Calculated properties

formula & space group & system & functional & remark & result \\
\hline
amorphous In-Ga oxide (In:Ga = 3:1) & - & In atom (bonded to 5 O at 2.02 to 2.26 Å), defect-free, quenched sample 6 & r²SCAN with semicore states & such values missed their lab check, which had only other elements; a learned potential made the glass & C_Q(¹¹⁵In) -409 MHz \\
CuCp adsorbed on Al/Cu-terminated η2-CuAl(001) (axes b < c < a) & - & - & rev-vdW-DF2 & this method missed its lab check & formation energy w.r.t. Cu(s) + CH$_{4}$(g) + H$_{2}$(g) 5.27 eV \\
8.2 Cl atoms nm⁻² on initially bare Si$_{0.5}$Ge$_{0.5}$(100) with p(2×2) buckled dimers & - & 1.23 nm² slab cell & HSE06//r²SCAN+rVV10 & a rebuilt layer, which a real surface needn't reach; one random arrangement of the alloy; r2SCAN+rVV10 missed its lab check on level shifts & E$_{VBM}$ − E$_{vac}$ for the upper half of the slab -5.92 eV; LUMO level of the upper half of the slab relative to vacuum -4.55 eV \\
otherwise uncovered (110) surface of GaSb & - & reaction AsHC(CH3)3* → AsH* + H* + CH2C(CH3)2(g) (β-hydride elimination; the group's β H atom goes to a surface Sb atom that is three or more bonds from its site) at two bonded surface atoms (Ga-AsHC(CH3)3 and Sb-H), in-plane supercell area 1.58 nm² & HSE06-D3(BJ)//r²SCAN+rVV10 & not checked against measurements & reaction energy including product desorption 2.50 eV \\
interstitial H in amorphous Al-Sn-Zn-O with an Al:Sn:Zn atomic ratio of 1:2:4 & - & mean over 4 sampled sites with 2 Zn nearby & HSE & a learned potential made the glass; not checked against measurements; in r2SCAN it would probably ionise first at some sites & smallest activation energy for an elementary H jump between metal cations, charge state -1 0.82 eV \\
CH$_{3}$CH$_{2}$OH(ads) → CH$_{2}$CH$_{2}$OH(ads) + H(ads) on Ir(111) at a PF$_{3}$ precoverage of 2.9 nm⁻² & - & slab cell with a surface area of 1.03 nm² & harmonic transition-state theory on optB88-vdW//rev-vdW-DF2 & the same calculation in rev-vdW-DF2 missed its lab check on clean surfaces' barriers; any barrier to entering the layer is left out & log10 of the reactive sticking coefficient at 300 °C, neglecting site blocking by the layer -2.7 \\
Al(CH$_{3}$)$_{3}$Cl* + Cu* → Al(CH$_{3}$)$_{2}$Cl* + Cu(CH$_{3}$)* step on Al/Cu-terminated θ-phase CuAl$_{2}$(101) & - & - & rev-vdW-DF2 & this method puts whole depositions too far uphill & reaction energy relative to isolated adsorbed species, without coadsorbate interactions -0.47 eV \\
HfZrO$_{4}$ (hafnium zirconate) & Pc & W atom occupying a Hf lattice site (W$_\text{Hf}$), polar orthorhombic phase, Hf and Zr in alternate (001) planes, charge -2, spin 1, about C1 symmetry, nucleus: W with 6 O at 2.07 to 2.28 Å and 1 Zr at 2.87 Å, part of the defect and with the most spin & HSE & transition-metal guests' couplings missed their lab check; this charge is never the stable one; much of the isotropic part may be the PAW potential's error; the PAW potential made test molecules' isotropic parts too large; the orbital term is left out, and may be large; the isotropic part lacks core polarization; in a test radical the isotropic part was over 25% off the all-electron value & ¹⁸³W A-tensor principal component with the smallest absolute value -142 MHz; principal ¹⁸³W hyperfine coupling constant (second largest in magnitude) -158 MHz; A(¹⁸³W) principal value (largest in magnitude) -165 MHz \\
gas-phase dissociation WCl5(NEt2)⁻ → WCl5 + NEt2⁻ & - & - & ωB97M-V//ωB97X-D3(BJ) & not checked against measurements; far from the other functionals & dissociation energy at 0 K 5.17 eV \\
beta-gallium sesquioxide & - & Li–Ti complex (Li$_\text{Ga}$–Ti$_\text{Ga}$), charge +1, spin 1, on the Ga site with 4 O at a mean 1.84 Å and the Ga site with 6 O at a mean 2.00 Å, about C1 symmetry, nucleus: O with 2 Ga at 1.89 to 2.01 Å and 1 Li at 1.93 Å, with the most spin & HSE & - & smallest-magnitude principal value of the ¹⁷O hyperfine tensor 31.8 MHz; intermediate-magnitude principal value of the ¹⁷O hyperfine tensor 33.0 MHz; largest-magnitude principal value of the ¹⁷O hyperfine tensor -156 MHz; A$_{iso}$^core(¹⁷O) 53.6 MHz \\
tetragonal lead(II) titanate & P4mm & P atom occupying an O lattice site (P$_\text{O}$), substitutional on Wyckoff letter c (multiplicity 2), titanium coordination number 2, mean neighbour distance 1.97 Å & DD-RSH-CAM & an unsure finite-size correction; a charge may not be stable; this method missed its lab check & (7+/6+) level relative to the valence band maximum 1.88 eV; (7+/6+) level's depth below the conduction band minimum 1.98 eV \\
InP (indium monophosphide) & - & As atom occupying an In lattice site (As$_\text{In}$), spin magnetic moments of 1 and 0 μB in charge states +1 and 0, respectively & HSE & - & ΔQ in the one-dimensional configuration coordinate diagram (+1/0) 1.68 amu^½ Å; maximum atomic displacement between charge states +1 and 0 0.08 Å \\